When perovskite BaTiO3 with 3 Ba replaced by Ca in a supercell of 8 formula units (one quasi-random cell, stress-free) is calculated with r2SCAN+rVV10 (remark: not checked against measurements; the perovskite cell's tilts and polarity may come from its cation order), the ΔE vs. 0.625 BaTiO3 (perovskite) + 0.375 CaTiO3 (perovskite) is 145.6 meV per formula unit.